Simulation summary

TaC (tantalum(IV) carbide) (Fm-3m), (111)-oriented surface, C termination, Ta site 0.94 Å deeper than the outermost atom, 15.5 Å slab with Ta-terminated back face, cleaved at a 1.29 Å interplanar gap, geometry optimized with 1×1 periodicity by r2SCAN => z − z_bulk (z along the outward surface normal) 0.15 angstrom, in-plane displacement from the bulk position 0.00 angstrom, partial charge from Bader analysis 2.02 e, closest Ta-C contact 2.051 angstrom
TiN (titanium(III) nitride) (Fm-3m), A step, running along a close-packed direction and exposing a square microfacet, on N-terminated (111) terraces, single-height step on vicinal (112) with 6.9 Å wide terraces, no reconstruction, PBEsol lowest-energy edge at midpoint chemical potentials, minimum coordination number 3 at N, N-deficient by 0.33 atoms per repeat unit with respect to the bulk and terraces, average for N sites with coordination number 3 within 2.53 Å by PBEsol => outward relaxation perpendicular to the vicinal surface relative to the bulk-terminated position -0.20 angstrom, mean bond-length relaxation (d − d_bulk)/d_bulk -9.3 %
MgF2 (P42/mnm), (001) surface, rutile-type structure, 18.2 Å slab, relaxed in the 1×1 cell, cut between atomic planes 1.52 Å apart, with Mg and F outermost on both sides, for the Mg atom 0.24 Å below the outermost atom by r2SCAN => z − z_bulk (z along the outward surface normal) -0.21 angstrom, in-plane displacement from the bulk position 0.00 angstrom, partial charge from Bader analysis 1.72 e, closest Mg-F contact 1.869 angstrom
NiAl (nickel monoaluminide) (Pm-3m), surface step running in the [011] direction on the (100) facet with aluminum termination, unreconstructed, one layer high, from the vicinal (6 -1 1) surface with terraces 12.2 Å wide, third lowest-energy edge termination in PBEsol at midway chemical potentials, whose least coordinated atom is Al with 4 neighbours, with 1 more Al atom per period than the crystal and its terraces would have, for the Al atom with 4 neighbours within 2.98 Å by PBEsol => outward relaxation perpendicular to the vicinal surface relative to the bulk-terminated position -0.22 angstrom, mean bond-length relaxation (d − d_bulk)/d_bulk -3.7 %
Ir (iridium) (Fm-3m), close-packed B-type step (triangular microfacet) on the (111) surface, 11-fold coordinated Ir atom (neighbors within 3.25 Å) on the stepped (221) surface with 7.8 Å wide terraces and unreconstructed single-layer steps by PBEsol => outward relaxation perpendicular to the vicinal surface relative to the bulk-terminated position 0.08 angstrom, mean bond-length relaxation (d − d_bulk)/d_bulk 0.1 %, occupied d-band center relative to the Fermi level -3.55 eV
Cu (copper) (Fm-3m), step-edge kink (close-packed B step with triangular microfacets) on the (111) facet, non-reconstructed (9 11 5) vicinal slab, 6.3 Å kink separation, 7.3 Å terrace width, mean for 11-coordinate copper atoms counting bonds up to 3.03 Å by PBEsol => outward relaxation perpendicular to the vicinal surface relative to the bulk-terminated position 0.04 angstrom, mean bond-length relaxation (d − d_bulk)/d_bulk -0.2 %, occupied d-band center relative to the Fermi level -2.81 eV
Mo (molybdenum) (Im-3m), [-111]-oriented step edge on the (211) face, 10-fold coordinated Mo atom (neighbors within 3.25 Å) on the stepped (734) surface with 15.5 Å wide terraces and unreconstructed single-layer steps by PBEsol => outward relaxation perpendicular to the vicinal surface relative to the bulk-terminated position -0.09 angstrom, mean bond-length relaxation (d − d_bulk)/d_bulk -1.7 %, occupied d-band center relative to the Fermi level -2.39 eV
Al₃Sc (scandium trialuminide), close-packed B-type step (triangular microfacet) on the (111) surface, L12 structure, unreconstructed, one layer high, from the vicinal (221) surface with terraces 8.3 Å wide, second lowest-energy edge termination in PBEsol at midway chemical potentials, whose least coordinated atom is Al with 7 neighbours, with 0.33 fewer Sc atoms per period than the crystal and its terraces would have, for the Sc atom with 11 neighbours within 3.46 Å by PBEsol => outward relaxation perpendicular to the vicinal surface relative to the bulk-terminated position -0.03 angstrom, mean bond-length relaxation (d − d_bulk)/d_bulk 0.1 %, occupied d-band center relative to the Fermi level -1.59 eV
WSi₂ (tungsten silicide), [1-10]-oriented step edge on the (110) face, C11b structure, unreconstructed, one layer high, from the vicinal (2 2 -1) surface with terraces 15.6 Å wide, second lowest-energy edge termination in PBEsol at midway chemical potentials, whose least coordinated atom is Si with 5 neighbours, stoichiometric, mean over the W atoms with 8 neighbours within 3.13 Å by PBEsol => outward relaxation perpendicular to the vicinal surface relative to the bulk-terminated position -0.13 angstrom, mean bond-length relaxation (d − d_bulk)/d_bulk -1.4 %, occupied d-band center relative to the Fermi level -2.39 eV
Ru (Fm-3m), (111) surface, 15.3 Å slab, relaxed in the 1×1 cell, cut between atomic planes 2.19 Å apart, for the Ru atom 2.08 Å below the outermost atom by r2SCAN => z − z_bulk (z along the outward surface normal) 0.03 angstrom, in-plane displacement from the bulk position 0.00 angstrom, partial charge from Bader analysis 0.07 e, minimum Ru-Ru distance 2.591 angstrom
NiSi₂ (nickel disilicide), A-type step on the (111) surface, fluorite structure, unreconstructed, terraces terminated by a complete Si-Ni-Si trilayer, single-layer step, from vicinal (335) with terrace width 12.1 Å, third most stable edge termination in PBEsol at mid-range chemical potentials, lowest-coordinated atom 4-fold Ni, Si deficit of 1 per period relative to bulk plus terraces, for the 4-fold coordinated Ni atom (2.80 Å cutoff) by PBEsol => outward relaxation perpendicular to the vicinal surface relative to the bulk-terminated position -0.21 angstrom, mean bond-length relaxation (d − d_bulk)/d_bulk -5.3 %, occupied d-band center relative to the Fermi level -2.38 eV
C (carbon) (Fd-3m), (111)-oriented surface, 18.5 Å thick slab, relaxed (1×1) surface cell, cleaved between planes 1.54 Å apart, topmost C atom by r2SCAN => z − z_bulk (z along the outward surface normal) -0.07 angstrom, in-plane displacement from the bulk position 0.00 angstrom, partial charge from Bader analysis -0.02 e, minimum C-C distance 1.496 angstrom, on-site magnetic moment m 0.52 μB
CoSi2, B step (close-packed, with a triangular microfacet) on the (111) surface, fluorite structure, unreconstructed, terrace ending in a whole Si-Co-Si layer, one layer high, from the vicinal (331) surface with terraces 7.6 Å wide, third lowest-energy edge termination in PBEsol at midway chemical potentials, whose least coordinated atom is Co with 4 neighbours, with 1 fewer Si atom per period than the crystal and its terraces would have, for the Co atom with 6 neighbours within 2.76 Å by PBEsol => outward relaxation perpendicular to the vicinal surface relative to the bulk-terminated position 0.05 angstrom, mean bond-length relaxation (d − d_bulk)/d_bulk 0.2 %, occupied d-band center relative to the Fermi level -1.96 eV
TiSi2 (Fddd), (101) surface, C54 structure, axes b < a < c, 17.8 Å slab, relaxed in the 1×1 cell, cut between atomic planes 1.03 Å apart, with Si outermost on both sides, for the Ti atom 1.31 Å below the outermost atom by r2SCAN => z − z_bulk (z along the outward surface normal) -0.05 angstrom, in-plane displacement from the bulk position 0.03 angstrom, partial charge from Bader analysis 1.20 e, closest Ti-Si contact 2.449 angstrom
RuAl (ruthenium monoaluminide) (Pm-3m), surface step running in the [011] direction on the (100) facet with aluminum termination, unreconstructed, one layer high, from the vicinal (6 -1 1) surface with terraces 12.6 Å wide, third lowest-energy edge termination in PBEsol at midway chemical potentials, whose least coordinated atom is Al with 7 neighbours, with 1 fewer Al atom per period than the crystal and its terraces would have, mean over the Al atoms with 9 neighbours within 3.09 Å by PBEsol => outward relaxation perpendicular to the vicinal surface relative to the bulk-terminated position -0.18 angstrom, mean bond-length relaxation (d − d_bulk)/d_bulk -2.4 %
Rh (elemental rhodium) (Fm-3m), (100)-oriented surface, 17.1 Å slab model cut between planes separated by 1.90 Å, positions optimized in a (1×1) cell, rhodium site 1.81 Å deeper than the outermost atom by r2SCAN => z − z_bulk (z along the outward surface normal) 0.02 angstrom, in-plane displacement from the bulk position 0.00 angstrom, partial charge from Bader analysis 0.05 e, minimum Rh-Rh distance 2.627 angstrom